Simulation summary

adsorbed Ir monomer at a type-B step (triangular microfacet) on Ag(111) | transition-state theory on RPBE with r2SCAN+rVV10's prefactor (remark: the same calculation in r2SCAN+rVV10 missed its lab check on barriers; the adatom is metastable, as it's lower once it enters or rearranges the surface; functionals disagree on its spin; the prefactor is assumed, and may be tenfold off; only a scale, as the barrier is under 3 kT) | single-path rate of adatom descent at the step via atomic exchange at 25 °C 1.3e+11 s⁻¹ | single-path rate of adatom descent at the step via atomic exchange at 100 °C 2e+11 s⁻¹ | single-path rate of adatom descent at the step via atomic exchange at 250 °C 3.3e+11 s⁻¹ | single-path rate of adatom descent at the step via atomic exchange at 400 °C 4.4e+11 s⁻¹
Hf adatom at a close-packed Cu(100) step | transition-state theory on RPBE with r2SCAN+rVV10's prefactor (remark: the same calculation in r2SCAN+rVV10 missed its lab check on barriers; the adatom is metastable, as it's lower once it enters or rearranges the surface; the prefactor is assumed, and may be tenfold off) | single-path rate of adatom descent at the step via atomic exchange at 25 °C 4.5e+08 s⁻¹ | single-path rate of adatom descent at the step via atomic exchange at 100 °C 2.4e+09 s⁻¹ | single-path rate of adatom descent at the step via atomic exchange at 250 °C 1.6e+10 s⁻¹ | single-path rate of adatom descent at the step via atomic exchange at 400 °C 4.5e+10 s⁻¹
single Co adatom at a type-A step edge (square microfacet) of Pd(111) | transition-state theory on r2SCAN+rVV10 with PBEsol's prefactor (remark: this method missed its lab check on barriers; the adatom is metastable, as it's lower once it enters or rearranges the surface; the slab's magnetism may be an artefact; the prefactor is assumed, and may be tenfold off; only a scale, as the barrier is under 3 kT) | single-path rate of adatom descent at the step via atomic exchange at 400 °C 1.9e+11 s⁻¹
single Nb adatom at a type-A step edge (square microfacet) of Co(0001) | transition-state theory on RPBE (remark: the same calculation in r2SCAN+rVV10 missed its lab check on barriers; the prefactor is assumed, and may be tenfold off) | single-path rate of adatom descent at the step via atomic exchange at 25 °C 2.1e+09 s⁻¹ | single-path rate of adatom descent at the step via atomic exchange at 100 °C 8.8e+09 s⁻¹ | single-path rate of adatom descent at the step via atomic exchange at 250 °C 4.5e+10 s⁻¹ | single-path rate of adatom descent at the step via atomic exchange at 400 °C 1.1e+11 s⁻¹
Ta adatom at a close-packed Ir(100) step | transition-state theory on r2SCAN+rVV10 (remark: this method missed its lab check on barriers; the prefactor is assumed, and may be tenfold off) | single-path rate of adatom descent at the step via atomic exchange at 25 °C 3.9e-10 s⁻¹ | single-path rate of adatom descent at the step via atomic exchange at 100 °C 9.2e-06 s⁻¹ | single-path rate of adatom descent at the step via atomic exchange at 250 °C 0.90 s⁻¹ | single-path rate of adatom descent at the step via atomic exchange at 400 °C 520 s⁻¹
single Ag adatom at a type-A step edge (square microfacet) of Ni(111) | transition-state theory on RPBE (remark: the same calculation in r2SCAN+rVV10 missed its lab check on barriers; the prefactor is assumed, and may be tenfold off) | single-path rate of adatom descent at the step via atomic exchange at 25 °C 0.11 s⁻¹ | single-path rate of adatom descent at the step via atomic exchange at 100 °C 44 s⁻¹ | single-path rate of adatom descent at the step via atomic exchange at 250 °C 41000 s⁻¹ | single-path rate of adatom descent at the step via atomic exchange at 400 °C 1.8e+06 s⁻¹
isolated Al adatom at an Ti-alloyed A-type step edge on Al(111) (Ti in alternate edge sites) | transition-state theory on PBEsol (remark: the same calculation in r2SCAN+rVV10 missed its lab check on barriers; probably depends on the cell's size; the added element's arrangement is assumed; the prefactor is assumed, and may be tenfold off) | single-path rate of adatom descent at the step via atomic exchange at 25 °C 1.5e+11 s⁻¹ | single-path rate of adatom descent at the step via atomic exchange at 100 °C 3.3e+11 s⁻¹
a single Zn adatom at an A step (with a square microfacet) of Rh(111) | transition-state theory on RPBE with PBEsol's prefactor (remark: the same calculation in r2SCAN+rVV10 missed its lab check on barriers; the prefactor is assumed, and may be tenfold off) | single-path rate of adatom descent at the step via atomic exchange at 25 °C 1.4 s⁻¹ | single-path rate of adatom descent at the step via atomic exchange at 100 °C 390 s⁻¹ | single-path rate of adatom descent at the step via atomic exchange at 250 °C 240000 s⁻¹ | single-path rate of adatom descent at the step via atomic exchange at 400 °C 8.2e+06 s⁻¹
Ti adatom at a close-packed Pt(100) step | transition-state theory on r2SCAN+rVV10 (remark: this method missed its lab check on barriers; the adatom is metastable, as it's lower once it enters or rearranges the surface; the program warned about an electronic state; the prefactor is assumed, and may be tenfold off) | single-path rate of adatom descent at the step via atomic exchange at 25 °C 1.2e+06 s⁻¹ | single-path rate of adatom descent at the step via atomic exchange at 100 °C 2.4e+07 s⁻¹ | single-path rate of adatom descent at the step via atomic exchange at 250 °C 7.5e+08 s⁻¹ | single-path rate of adatom descent at the step via atomic exchange at 400 °C 5.1e+09 s⁻¹
single Zn adatom at a type-A step edge (square microfacet) of Re(0001) | transition-state theory on RPBE with r2SCAN+rVV10's prefactor (remark: the same calculation in r2SCAN+rVV10 missed its lab check on barriers; the prefactor is assumed, and may be tenfold off) | single-path rate of adatom descent at the step via atomic exchange at 25 °C 0.0047 s⁻¹ | single-path rate of adatom descent at the step via atomic exchange at 100 °C 4.1 s⁻¹ | single-path rate of adatom descent at the step via atomic exchange at 250 °C 9200 s⁻¹ | single-path rate of adatom descent at the step via atomic exchange at 400 °C 670000 s⁻¹